Simulation summary

At the DFT (PBE) level, the Cd₂ZnSeTe₂(010) surface (space group Imm2) (6.5-Å-thick slab) shows an ionization potential of 5.06 eV.
According to DFT (PBE), the (010) surface of Ga3P2As (space group Imm2) (17.8 Å film) has an ionization potential of 5.09 eV.